Computed values

Ag2ZnSnTe4 in I-4, F on Te's site
functional: DFT-HSE06
remark: further charges may be stable
transition level ε(1-/1+) measured from the VBM: 0.50 eV
transition level ε(1-/1+) measured down from the CBM: 0.38 eV

PtF4 in Fdd2, S on F's site, site 16b at 0.12 0.09 0.26
functional: DFT-HSE06
transition level ε(0/1+) measured from the VBM: 0.44 eV
transition level ε(0/1+) measured down from the CBM: 2.99 eV

rhombohedral yttrium oxide fluoride, W at an interstitial site
functional: DFT-HSE06
remark: further charges may be stable
transition level ε(5+/6+) measured from the VBM: 1.35 eV
transition level ε(5+/6+) measured down from the CBM: 5.30 eV
transition level ε(4+/5+) measured from the VBM: 1.50 eV
transition level ε(4+/5+) measured down from the CBM: 5.14 eV
transition level ε(3+/4+) measured from the VBM: 2.25 eV
transition level ε(3+/4+) measured down from the CBM: 4.39 eV

C3A in I4/mmm, H at an interstitial site
functional: r2SCAN with HSE06 band edges
transition level ε(1-/1+) measured from the VBM: 1.65 eV
transition level ε(1-/1+) measured down from the CBM: 2.56 eV

Sr2MgH6 in P-3m1, interstitial Mg
functional: DFT-HSE06
remark: further charges may be stable
transition level ε(1+/2+) measured from the VBM: 3.62 eV
transition level ε(1+/2+) measured down from the CBM: 0.10 eV
transition level ε(0/1+) measured from the VBM: 3.70 eV
transition level ε(0/1+) measured down from the CBM: 0.03 eV

BiRhS in P2₁3, P substitutional on S
functional: r2SCAN with HSE06 band edges
transition level ε(1-/0) measured from the VBM: 0.01 eV
transition level ε(1-/0) measured down from the CBM: 0.93 eV

BaMg₅As₄ in P3̄m1, K substitutional on Ba
functional: r2SCAN with HSE06 band edges
transition level ε(1-/0) measured from the VBM: 0.01 eV
transition level ε(1-/0) measured down from the CBM: 1.37 eV

K2AgAs3Se6 in P21/c, Ag vacancy
functional: r2SCAN+rVV10 with HSE06 band edges
remark: further charges may be stable
transition level ε(1-/0) measured from the VBM: 0.52 eV
transition level ε(1-/0) measured down from the CBM: 1.62 eV

SrCuAs in P6₃/mmc, H at an interstitial site
functional: DFT-HSE06
transition level ε(1-/0) measured from the VBM: 0.00 eV
transition level ε(1-/0) measured down from the CBM: 0.54 eV

c-boron nitride, complex of a missing B atom and H at an interstitial site
functional: PBE0
transition level ε(0/1+) measured from the VBM: 0.73 eV
transition level ε(1-/0) measured from the VBM: 2.28 eV
transition level ε(2-/1-) measured from the VBM: 2.92 eV

ordered Hf₀.₅Ti₀.₅O₂ in P2/c, missing Ti atom
functional: r2SCAN with HSE06 band edges
transition level ε(0/1+) measured from the VBM: 1.29 eV
transition level ε(0/1+) measured down from the CBM: 3.54 eV
transition level ε(4-/0) measured from the VBM: 2.09 eV
transition level ε(4-/0) measured down from the CBM: 2.74 eV

HgP₂ in P4₃2₁2, O substitutional on P, Wyck. 8b, frac. coords. 0.02 0.02 0.63
functional: DFT-HSE06
remark: further charges may be stable
transition level ε(1-/1+) measured from the VBM: 1.06 eV
transition level ε(1-/1+) measured down from the CBM: 0.76 eV

monoclinic HfO2 in P21/c, F on O's site next to Nb on Hf's site
functional: DFT-r2SCAN
transition level ε(1+/2+) measured from the VBM: 2.81 eV
transition level ε(0/1+) measured from the VBM: 3.36 eV

orthorhombic yttrium orthocobaltite, Cl substitutional on O, 8d site (0.2, 0.55, 0.69)
functional: DFT-HSE06
transition level ε(0/1+) measured from the VBM: 2.44 eV
transition level ε(0/1+) measured down from the CBM: 0.73 eV

ordered Mg₀.₂₅Hg₀.₂₅Zn₀.₅Se in I4̄2m, N substitutional on Se
functional: DD-RSH-CAM
remark: further charges may be stable
transition level ε(1-/1+) measured from the VBM: 0.39 eV
transition level ε(1-/1+) measured down from the CBM: 2.13 eV

Ag2(NO3)Br in Pnma, Ag vacancy, site 4c at 0.26 0.25 0.97
functional: r2SCAN with HSE06 band edges
remark: further charges may be stable; By its imaginary polar vibration the perfect crystal would distort at 0 K, and these numbers are for the undistorted form
transition level ε(1-/0) measured from the VBM: 0.97 eV
transition level ε(1-/0) measured down from the CBM: 2.15 eV

AgIn₂SbTe₂ in Cmc2₁, H at an interstitial site
functional: DFT-HSE06
transition level ε(0/1+) measured from the VBM: 0.47 eV
transition level ε(0/1+) measured down from the CBM: 0.00 eV

Cu₂HgSiTe₃Se in Cm, F substitutional on Te, Wyck. 2a, frac. coords. 0.64 0 0.21
functional: r2SCAN+rVV10 with HSE06 band edges
remark: further charges may be stable
transition level ε(1-/1+) measured from the VBM: 0.44 eV
transition level ε(1-/1+) measured down from the CBM: 0.26 eV

lead(II) tellurite in P4₁, Pb interstitial
functional: DD-RSH-CAM
transition level ε(2-/1-) measured from the VBM: 3.97 eV
transition level ε(2-/1-) measured down from the CBM: 0.62 eV

diamond cubic elemental silicon in Fd3̄m, complex of a substitutional Sb atom and a substitutional Te atom
functional: DFT-HSE06
transition level ε(2+/3+) measured from the VBM: 0.08 eV
transition level ε(2+/3+) measured down from the CBM: 1.06 eV
transition level ε(1+/2+) measured from the VBM: 0.25 eV
transition level ε(1+/2+) measured down from the CBM: 0.90 eV
transition level ε(0/1+) measured from the VBM: 1.06 eV
transition level ε(0/1+) measured down from the CBM: 0.08 eV

zinc-blende InP in F-43m, interstitial As
functional: r2SCAN+rVV10 with HSE06 band edges
remark: further charges may be stable
transition level ε(1+/3+) measured from the VBM: 0.21 eV
transition level ε(1+/3+) measured down from the CBM: 1.21 eV
transition level ε(0/1+) measured from the VBM: 0.88 eV
transition level ε(0/1+) measured down from the CBM: 0.53 eV
transition level ε(1-/0) measured from the VBM: 1.31 eV
transition level ε(1-/0) measured down from the CBM: 0.11 eV

zinc aluminate spinel, Mn substitutional on Zn
functional: r2SCAN with HSE06 band edges
remark: Its formation energy is below zero at every Fermi level, so either the crystal takes up this defect in bulk, or a competing phase that would limit it isn't listed
transition level ε(2+/3+) measured from the VBM: 0.50 eV
transition level ε(2+/3+) measured down from the CBM: 5.48 eV
transition level ε(1+/2+) measured from the VBM: 0.98 eV
transition level ε(1+/2+) measured down from the CBM: 5.00 eV
transition level ε(0/1+) measured from the VBM: 1.98 eV
transition level ε(0/1+) measured down from the CBM: 4.01 eV

4H-carborundum, complex of a B substitutional on Si and a Ge substitutional on Si
functional: DFT-HSE06
transition level ε(1-/0) measured from the VBM: 0.31 eV
transition level ε(1-/0) measured down from the CBM: 2.83 eV

Sr2ZnMoO6 in I4/m, Tb on Sr's site
functional: r2SCAN with HSE06 band edges
remark: further charges may be stable; 4f levels left out
transition level ε(0/1+) measured from the VBM: 2.90 eV
transition level ε(0/1+) measured down from the CBM: 0.74 eV